Crystal	Case	Method	Remark	E_b,p (classical, CC diagram, q = +1 before capture) [eV]	Marcus barrier for valence-band hole capture by the +1 charge state [eV]
baddeleyite-type hafnium(IV) oxide	arsenic atom occupying an oxygen lattice site, O site in a shell of 3 Hf, mean radius 2.08 Å, charge states +2 and +1 with net moments of 1 μB and 0 μB respectively, the +1 state being metastable	HISS	it has rearranged away from the named sites; one charge is never the lowest (negative U); the host also self-traps holes; such barriers missed their lab check, and real ones can be far lower	1.54	1.33